formula & space group & method & remark & result \\
\hline
trigonal IrCoCu2Al6 & #156 & DFT (LDA) & doubtful: it includes the strain energy of another functional's geometry & E_f -0.48 eV atom⁻¹ \\
trigonal MgCuZn4O6 & #143 & DFT (LDA) & - & magnetic moment 0.08 μ_B/atom \\